With DD-r²SCAN, we obtain for Si on Hf's site next to Ti on Hf's site in monoclinic HfO2 (P21/c) (in its lowest form at each charge) (remark: not checked against measurements) a charge-state -1 relaxation volume, Fermi level pinned to the valence band edge of 1.0 Å3 and a relaxation volume ΔV_rel of the -1 charge state, Fermi energy at the conduction band edge of -0.3 Å3. With r2SCAN, we obtain for Ir on Ga's site in β-Ga2O3 (C2/m) (in its lowest form at each charge) (remark: not checked against measurements) an Ω_rel at q = 0 of 4.0 Å3, a biaxial strain coefficient of the formation energy, (001) plane, tensile strain positive, charge state q = 0 of -79 meV/% and a ∂E_form/∂ε for [100] uniaxial loading with free lateral relaxation, tensile strain positive, charge 0 of -12 meV/%. Calculations on Sb on Si's site next to Se on Si's site in diamond cubic Si (Fd-3m) (in its lowest form at each charge) with DD-r²SCAN (remark: the pair may not be bound) yield a charge-state +2 relaxation volume, Fermi level pinned to the valence band edge of 18.3 Å3, a relaxation volume ΔV_rel of the +2 charge state, Fermi energy at the conduction band edge of 12.9 Å3, a sensitivity of the defect formation energy to biaxial tensile strain in the (001) plane, charge state +2, electron chemical potential at the VBM of -143 meV/%, a lowest slope of formation energy vs. tensile strain among defect orientations, uniaxial stress along [110], charge +2, Fermi level at the valence band maximum of -93 meV/% and a maximum strain derivative of the defect formation energy over orientations, uniaxial tension along [110], charge state +2, Fermi level at the VBM of -41 meV/%. With HSE06, we obtain for the Zn vacancy adjacent to Al replacing Zn in ZnSe (lowest-energy structure taken separately for each charge) (remark: not checked against measurements) a charge-state -1 relaxation volume, Fermi level pinned to the valence band edge of -11.9 Å3, a relaxation volume ΔV_rel of the -1 charge state, Fermi energy at the conduction band edge of -23.5 Å3, a (dE_f/dε_∥)_min over orientations, (001) biaxial strain, tension positive, q = -1, EF = E_VBM of 33 meV/%, a maximum dE_f/dε over defect orientations for biaxial tensile strain in the (001) plane, q = -1, EF at the VBM of 42 meV/%, a lowest slope of formation energy vs. tensile strain among defect orientations, uniaxial stress along [110], charge -1, Fermi level at the valence band maximum of 13 meV/% and a maximum strain derivative of the defect formation energy over orientations, uniaxial tension along [110], charge state -1, Fermi level at the VBM of 21 meV/%. With HSE06, we obtain for P replacing Si adjacent to La replacing Zr in ZrSiO4 (I41/amd, no. 141) (lowest-energy structure taken separately for each charge) (remark: not checked against measurements) a charge-state -2 relaxation volume, Fermi level pinned to the valence band edge of 23.1 Å3, a relaxation volume ΔV_rel of the -2 charge state, Fermi energy at the conduction band edge of 14.3 Å3, a sensitivity of the defect formation energy to biaxial tensile strain in the (001) plane, charge state -2, electron chemical potential at the VBM of -339 meV/%, a lowest slope of formation energy vs. tensile strain among defect orientations, uniaxial stress along [100], charge -2, Fermi level at the valence band maximum of -163 meV/% and a maximum strain derivative of the defect formation energy over orientations, uniaxial tension along [100], charge state -2, Fermi level at the VBM of -161 meV/%. Calculations on the As vacancy adjacent to Zn replacing Ga in GaAs (lowest-energy structure taken separately for each charge) with HSE06 yield a charge-state +2 relaxation volume, Fermi level pinned to the valence band edge of 21.1 Å3, a relaxation volume ΔV_rel of the +2 charge state, Fermi energy at the conduction band edge of 58.6 Å3, a sensitivity of the defect formation energy to biaxial tensile strain in the (001) plane, charge state +2, electron chemical potential at the VBM of -109 meV/%, a lowest slope of formation energy vs. tensile strain among defect orientations, uniaxial stress along [110], charge +2, Fermi level at the valence band maximum of -64 meV/% and a maximum strain derivative of the defect formation energy over orientations, uniaxial tension along [110], charge state +2, Fermi level at the VBM of -43 meV/%. Calculations on Fe on Si's site in β-Si3N4 (P63/m) (in its lowest form at each charge) with DD-r²SCAN (remark: not checked against measurements) yield a charge-state -1 relaxation volume, Fermi level pinned to the valence band edge of 7.8 Å3 and a relaxation volume ΔV_rel of the -1 charge state, Fermi energy at the conduction band edge of 5.6 Å3. Calculations on a H interstitial adjacent to Al replacing Si in sinoite (Si2N2O) (lowest-energy structure taken separately for each charge) with DD-r²SCAN (remark: the pair may not be bound; not checked against measurements) yield a charge-state -2 relaxation volume, Fermi level pinned to the valence band edge of 13.0 Å3, a relaxation volume ΔV_rel of the -2 charge state, Fermi energy at the conduction band edge of -7.3 Å3, a sensitivity of the defect formation energy to biaxial tensile strain in the (001) plane, charge state -2, electron chemical potential at the VBM of -171 meV/% and a strain derivative of the defect formation energy under uniaxial tension along [100], charge state -2, Fermi level at the VBM of -112 meV/%. Calculations on an O interstitial adjacent to a substitutional S dopant in Ge (lowest-energy structure taken separately for each charge) with DD-r²SCAN yield a charge-state +2 relaxation volume, Fermi level pinned to the valence band edge of 16.7 Å3, a relaxation volume ΔV_rel of the +2 charge state, Fermi energy at the conduction band edge of 32.2 Å3, a (dE_f/dε_∥)_min over orientations, (001) biaxial strain, tension positive, q = +2, EF = E_VBM of -103 meV/%, a maximum dE_f/dε over defect orientations for biaxial tensile strain in the (001) plane, q = +2, EF at the VBM of -99 meV/%, a lowest slope of formation energy vs. tensile strain among defect orientations, uniaxial stress along [110], charge +2, Fermi level at the valence band maximum of -89 meV/% and a maximum strain derivative of the defect formation energy over orientations, uniaxial tension along [110], charge state +2, Fermi level at the VBM of -7 meV/%. With r2SCAN, we obtain for Cl at a vacancy of Al near Al on Cu's site in CuAl (C2/m, no. 12) (replacing one 2a Cu atom, cell with β = 125°) a point-defect relaxation volume from a 240-site supercell calculation of 17.1 Å3 and a separation between the defect atom and its nearest Al neighbour of 2.27 angstrom. With HSE06, we obtain for B replacing Be adjacent to B replacing Be in wurtzite BeO (P63mc, no. 186) (lowest-energy structure taken separately for each charge) (remark: the pair may not be bound; not checked against measurements) a charge-state +2 relaxation volume, Fermi level pinned to the valence band edge of -3.6 Å3, a relaxation volume ΔV_rel of the +2 charge state, Fermi energy at the conduction band edge of 12.5 Å3, a sensitivity of the defect formation energy to biaxial tensile strain in the (001) plane, charge state +2, electron chemical potential at the VBM of 188 meV/%, a lowest slope of formation energy vs. tensile strain among defect orientations, uniaxial stress along [100], charge +2, Fermi level at the valence band maximum of 70 meV/% and a maximum strain derivative of the defect formation energy over orientations, uniaxial tension along [100], charge state +2, Fermi level at the VBM of 72 meV/%. With DD-r²SCAN, we obtain for F replacing O adjacent to C replacing O in α-Al2O3 (R-3c, no. 167) (lowest-energy structure taken separately for each charge) (remark: the spin is unsure; not checked against measurements) a charge-state +1 relaxation volume, Fermi level pinned to the valence band edge of 6.8 Å3 and a relaxation volume ΔV_rel of the +1 charge state, Fermi energy at the conduction band edge of 14.8 Å3. With DD-r²SCAN, we obtain for In on Ga's site next to a vacancy of N in wurtzite GaN (P63mc) (in its lowest form at each charge) (remark: not checked against measurements) a charge-state +1 relaxation volume, Fermi level pinned to the valence band edge of 4.6 Å3, a relaxation volume ΔV_rel of the +1 charge state, Fermi energy at the conduction band edge of 10.6 Å3, a sensitivity of the defect formation energy to biaxial tensile strain in the (001) plane, charge state +1, electron chemical potential at the VBM of -97 meV/%, a lowest slope of formation energy vs. tensile strain among defect orientations, uniaxial stress along [100], charge +1, Fermi level at the valence band maximum of -56 meV/% and a maximum strain derivative of the defect formation energy over orientations, uniaxial tension along [100], charge state +1, Fermi level at the VBM of -21 meV/%. Calculations on Mg on Si's site next to interstitial H in α-quartz SiO2 (P3221) (in its lowest form at each charge) with HSE06 (remark: not checked against measurements) yield a charge-state -1 relaxation volume, Fermi level pinned to the valence band edge of 19.5 Å3, a relaxation volume ΔV_rel of the -1 charge state, Fermi energy at the conduction band edge of 2.6 Å3, a sensitivity of the defect formation energy to biaxial tensile strain in the (001) plane, charge state -1, electron chemical potential at the VBM of -104 meV/%, a lowest slope of formation energy vs. tensile strain among defect orientations, uniaxial stress along [100], charge -1, Fermi level at the valence band maximum of -75 meV/% and a maximum strain derivative of the defect formation energy over orientations, uniaxial tension along [100], charge state -1, Fermi level at the VBM of -8 meV/%.